Calculated properties

Calculations on a regular Si-Si bond site in the near-interface region of SiO2 on (001)-oriented Si0.75Ge0.25 pseudomorphically strained to Si (1.6 Å into the Si0.75Ge0.25 from interface 1, total charge 0, reaction: Si-Si + H2S → Si-SH + H-Si) with r2SCAN meta-GGA (remark: one path at one site in one model; an end point may not be fully relaxed; more than one step, with one saddle converged; the reactants have a lower arrangement; the products have a lower arrangement; only H's modes are counted, with one too many at the saddle; not checked against measurements) yield a forward-barrier shift from zero-point motion with hydrogen of -0.033 eV, a ZPE(TS) − ZPE(initial state), D isotope of -0.024 eV, a zero-point correction to the reverse barrier with hydrogen of -0.016 eV, a ΔE_ZPE,rev (D) of -0.011 eV, a ZPE correction to the reaction energy (H) of -0.017 eV and a difference in zero-point energy between products and reactants, with deuterium of -0.012 eV.
With r2SCAN meta-GGA, we obtain for a near-interface Ge dangling bond with two Si and one Ge back-bonds at SiO2 on strain-relaxed Si0.5Ge0.5(001) (0.5 Å into the Si0.5Ge0.5 from interface 2, total charge +1, reaction: Ge-H → bare Ge + H in a nearby bond) (remark: one path at one site in one model; the products have a lower arrangement; only H's modes are counted; the same calculation in HSE06 missed its lab check) a forward-barrier shift from zero-point motion with hydrogen of -0.056 eV, a ZPE(TS) − ZPE(initial state), D isotope of -0.039 eV, a zero-point correction to the reverse barrier with hydrogen of -0.071 eV, a ΔE_ZPE,rev (D) of -0.050 eV, a ZPE correction to the reaction energy (H) of 0.015 eV and a difference in zero-point energy between products and reactants, with deuterium of 0.011 eV.
Calculations on an O vacancy near the interface of a-Al2O3 on ML WSe2 (3.2 Å into the amorphous Al2O3 from interface 1, total charge +1, reaction: H in the O vacancy → the vacancy + H on a nearby anion) with r²SCAN+rVV10 (remark: one path at one site in one model; an end point may not be fully relaxed; may include a change elsewhere in the stack; a higher saddle may be missing; only H's modes are counted; not checked against measurements) yield a forward-barrier shift from zero-point motion with hydrogen of 0.060 eV, a ZPE(TS) − ZPE(initial state), D isotope of 0.042 eV, a zero-point correction to the reverse barrier with hydrogen of -0.053 eV, a ΔE_ZPE,rev (D) of -0.037 eV, a ZPE correction to the reaction energy (H) of 0.112 eV and a difference in zero-point energy between products and reactants, with deuterium of 0.079 eV.
With r2SCAN meta-GGA, we obtain for a near-interface C dangling bond with three Si back-bonds at nitrided SiO2 on polar-face 4H-SiC (0.9 Å into the 4H-SiC from interface 2, the C face, (000-1), of 4H-SiC against nitrided SiO2, total charge 0, reaction: C-H + H′2 → C-H′ + HH′) (remark: one path at one site in one model; only H's modes are counted; the same calculation in HSE06 missed its lab check) a forward-barrier shift from zero-point motion with hydrogen of -0.146 eV, a ZPE(TS) − ZPE(initial state), D isotope of -0.103 eV, a zero-point correction to the reverse barrier with hydrogen of -0.145 eV, a ΔE_ZPE,rev (D) of -0.103 eV, a ZPE correction to the reaction energy (H) of 0.000 eV and a difference in zero-point energy between products and reactants, with deuterium of 0.000 eV.
With r2SCAN meta-GGA, we obtain for the nitrogen dangling bond backed by two silicon atoms in the vicinity of the interface between a nitrided SiO2 film and (110)-oriented silicon (0.3 Å into the amorphous SiO2 from interface 2, total charge -1, reaction: N-H + H in a bond of the channel → bare N + H2) (remark: one path at one site in one model; the bonds that change differ from those named; only H's modes are counted; not checked against measurements) a forward-barrier shift from zero-point motion with hydrogen of -0.143 eV, a ZPE(TS) − ZPE(initial state), D isotope of -0.101 eV, a zero-point correction to the reverse barrier with hydrogen of -0.002 eV, a ΔE_ZPE,rev (D) of -0.001 eV, a ZPE correction to the reaction energy (H) of -0.141 eV and a difference in zero-point energy between products and reactants, with deuterium of -0.100 eV.